DFT results

WS2(0001) on Cu2HgSiTe4(103) / r2SCAN+rVV10 with HSE06 band edges / valence band discontinuity ΔEv (positive if higher in WS2): -0.659 eV / conduction band discontinuity ΔEc (positive if higher in WS2): 0.151 eV
Ba3In2O6(001) on Ge(110), fit 2 / r2SCAN+rVV10 with HSE06 band edges / valence band discontinuity ΔEv (positive if higher in Ba3In2O6): -2.50 eV / conduction band discontinuity ΔEc (positive if higher in Ba3In2O6): -1.06 eV
film of TiN(100) on cubic CsPbBr3(100) / r2SCAN+rVV10 / minimum atom–atom distance between film and substrate: 2.95 Å / interfacial dipole shift: -0.819 eV
ML MoTe2 contacted by Au(100) / r2SCAN+rVV10 / work of adhesion W_adh for rigid separation: 0.828 J/m2 / equilibrium interlayer distance deq: 2.77 Å / WF of the contact: 5.18 eV / VL shift on addition of the two-dimensional layer: -0.826 eV
GaAsO4(01-12) on rhombohedral Al2O3(01-12) / r2SCAN+rVV10 with HSE06 band edges / valence band discontinuity ΔEv (positive if higher in GaAsO4): -0.295 eV / conduction band discontinuity ΔEc (positive if higher in GaAsO4): -3.18 eV
RbTbSe2(10-14) on InSb(110) / r2SCAN+rVV10 with HSE06 band edges (remark: 4f levels left out) / valence band discontinuity ΔEv (positive if higher in RbTbSe2): -1.15 eV / conduction band discontinuity ΔEc (positive if higher in RbTbSe2): 1.30 eV
film of VIr3(110) on TiNb3O6(10-11) / r2SCAN+rVV10 / minimum atom–atom distance between film and substrate: 1.83 Å / interfacial dipole shift: -0.0668 eV
orthorhombic Ca-La-Ag compound CaLaAg4 (space group Imm2) / DFT-r2SCAN / interfacial work of adhesion to the α-alumina (0001) surface, computed with r2SCAN: 2.13 J/m2 / r2SCAN adhesion-to-cohesion ratio on (0001) sapphire: 1.18
Zr2Fe (space group I4/mcm) / DFT-r2SCAN / E_f: 0.01 eV per atom
film of AlInN2(100) [wurtzite (11-20)] on CuGaS2(101) / r2SCAN+rVV10 / work per unit area to separate the interface into two free surfaces: 1.18 J/m2 / minimum atom–atom distance between film and substrate: 1.95 Å / interfacial dipole shift: -0.425 eV
ML MoSe2 contacted by TaS2 / r2SCAN+rVV10 with HSE06 band edges (remark: this method failed a lab check: a barrier's change between two contacts, against spectra) / ΦBn: 1.76 eV / ΦBp: 0.0444 eV
Cr(110) on a Sr2TiO4(001) substrate / r2SCAN+rVV10 / interlayer distance at the interface: 2.35 Å
tetragonal YNi4P3 (yttrium nickel phosphide) (space group P4/mmm) / DFT-r2SCAN / E_f: -0.86 eV per atom
Ta–ZnTe(110) interface / r2SCAN with HSE06 band edges (remark: this method failed a lab check: a barrier's change between two contacts on one III–V crystal; this method failed a lab check: a barrier's change between two nitrides or other such compounds on Si or Ge) / ΦBn: 0.992 eV / ΦBp: 0.967 eV
film of β-MoTe2(001) on LuVO4(100), fit 2 / r2SCAN+rVV10 (remark: this method failed a lab check: work of separation) / work per unit area to separate the interface into two free surfaces: 0.347 J/m2
β-AlGaO3/β-Ga0.75Al1.25O3, coherently strained to (−201)-oriented β-Al0.5Ga1.5O3 / a dielectric-dependent hybrid + SOC (remark: this method failed a lab check: barrier for holes) / valence band discontinuity ΔEv (positive if higher in β-AlGaO3): 0.0894 eV